First-principles data

GGA-PBEsol predicts that Sc₃Al₅N₈ in Cm, monoclinic (remark: doubtful) has a me* of 0.37 m0.
r²SCAN predicts that TiTaWCo₉ in P3m1, trigonal (+1.2% uniaxial strain along [0001]) has a mean lateral strain ε_lat of -0.239 %.
GGA-PBEsol predicts that Fe₂CoNiB₄ in Pm, monoclinic (+3% biaxial strain in the (010) plane) has an average volume per atom of 7.9 Å3/atom.
GGA-PBE predicts that 2H-silver gallium oxide (remark: doubtful) has a harmonic mean of the directional hole effective masses of 1.484 m0.